Calculated properties

According to r2SCANh, Bi1 S5 Sc3 Se1 in P21/m (remark: doubtful: it includes the strain energy of another functional's geometry) has an energy of mixing from Sc3BiS6 and Sc3BiSe6 in the P21/m structure of 0.297 meV/atom. According to HSE, Sc6Bi2Se11S in Pm (remark: doubtful: it includes the strain energy of another functional's geometry) has an energy of mixing from Sc3BiS6 and Sc3BiSe6 in the P21/m structure of -3.352 meV/atom.